PBEsol on HSE06 geometries gives a pair made of C at the N position and O at the N position (C_N–O_N) in 2H-aluminium nitride (charge -1, spin 1/2, about Cs symmetry, nucleus: Al with 4 N at 1.89 to 1.93 Å, 2.94 Å from the atom with the most spin) (remark: this charge is never the stable one) a ²⁷Al quadrupolar coupling constant of -2.56 MHz and a N↑ − N↓ in the atom's Voronoi cell of 0.046 electrons.

DD-PBE0 on HSE06 geometries gives a pair made of C at the Al position and La at the Al position (C_Al–La_Al) in alpha-aluminum(III) oxide (charge +2, spin 1/2, about C1 symmetry, nucleus: Al with 6 O at 1.80 to 1.98 Å, 1.85 Å from the atom with the most spin) a ²⁷Al quadrupolar coupling constant of -6.79 MHz and a N↑ − N↓ in the atom's Voronoi cell of -0.008 electrons.